{"formula": "C7H14ClNO2", "sg": "P21/m", "xc": "r2SCAN+rVV10", "energy above hull [meV/atom]": 93, "cohesive energy [eV/atom]": 4.35, "density [g/cm³]": 1.45}
{"formula": "BaSrAl4O8", "sg": "P-31m", "xc": "r2SCAN meta-GGA", "nearest neighbours (Al–O) [Å]": 1.75, "nearest neighbours (Sr–O) [Å]": 2.55, "nearest neighbours (Ba–O) [Å]": 2.97}
{"formula": "AsP", "sg": "P2/m", "xc": "r2SCAN+rVV10", "states at the Fermi level [per eV per atom]": 0.035}
{"formula": "K₄Na₂BiP", "sg": "P-6m2", "xc": "r2SCAN+rVV10", "field gradient Vzz (Bi) [×10²¹ V/m²]": 10.7, "field gradient's asymmetry (Bi)": 0.00, "quadrupole coupling size (Bi) [MHz]": 109, "highest NQR line (Bi) [MHz]": 18.2, "field gradient Vzz (P) [×10²¹ V/m²]": -1.29, "field gradient's asymmetry (P)": 0.00}